Calculations on a near-interface O vacancy in a-SiO2/β-Ga2O3(-201) (1.0 Å into the β-Ga2O3 from interface 1, total charge +2, reaction: H in the O vacancy + H on a nearby anion → the vacancy + H2) with r2SCAN + transition-state theory with a kT/h prefactor (remark: one path at one site in one model; not checked against measurements) yield a log10 of the ZPE-corrected forward rate constant in s⁻¹ at 125 °C of -14.8 and a log10 of the ZPE-corrected forward rate constant in s⁻¹ at 400 °C of -3.2.